Calculated properties

Compound	Symmetry	System	Functional	Remark	Computed Eg [eV]
trigonal ordered In₀.₅Al₀.₅Sb	P3m1	-	r²SCAN	-	0.84
orthorhombic Fe₄Co₃Ni	Pmm2	biaxially strained by -2% in the (010) plane	GGA-PBEsol	doubtful	0.00